Simulation summary

According to DFT-r2SCAN, VCu$_5$ (space group Cmmm) (remark: not the ground state) has a ΔH$_f$ of 0.11 eV per atom. At the DFT-PBEsol level, LaMg$_2$As$_2$ (space group C2/m) shows a mean density of states in a window of roughly ±0.4 eV centred on E$_F$ of 0.359 states/eV per atom. According to rVV10, WPtS$_3$Se (space group P3m1) has a theoretical band gap E$_g$ of 0.00 eV. At the PET-MAD-S 1.6 (machine-learned potential) level, Ca$_2$MgTe$_3$ (space group P$\bar{3}$m1) shows a ΔH$_f$ of -1.62 eV per atom. According to DFT-HSE06, MgZnSe$_2$ (space group P$\bar{4}$m2) (+0.75% (001) biaxial strain) has a theoretical smallest direct gap of 2.861 eV. According to HISS, L12 HfIr$_3$ (applied [001]–[110] shear of +1.5%) has a mean density of states in a window of roughly ±0.2 eV centred on E$_F$ of 0.411 states/eV per atom, a mean Fermi velocity ⟨v$_F$⟩ of 6.648 10⁵ m/s, an energy difference ΔE with respect to the unstrained lattice of 2.696 meV per atom and a shear stress of 3.760 GPa. At the DFT-r2SCAN level, Ga$_3$PAsSb (space group P3m1) shows a mean density of states in a window of roughly ±0.2 eV centred on E$_F$ of 0.016 states/eV per atom. According to MACE-MPA-0 (machine-learned potential), RbAgO$_2$ (space group Cmcm) has a cell volume per atom of 22.0 Å³/atom. According to SevenNet-0 (machine-learned potential), ScNbO$_4$ (space group Pnc2) has a bulk modulus K of 150 GPa. At the optB86b-vdW level, Ir$_2$PdZn$_4$ (space group I4/mmm) shows a mean density of states in a window of roughly ±0.2 eV centred on E$_F$ of 0.218 states/eV per atom. According to DFT (LDA), ClF (space group P2$_1$/c) (remark: doubtful: it relaxed to a cell whose proportions differ from the given one's by over 8%) has a cell volume per atom of 16.1 Å³/atom. According to DFT-HSE06, Sr$_2$SSe (space group P4/mmm) (-1.5% (110) biaxial strain) has a theoretical band gap E$_g$ of 3.19 eV.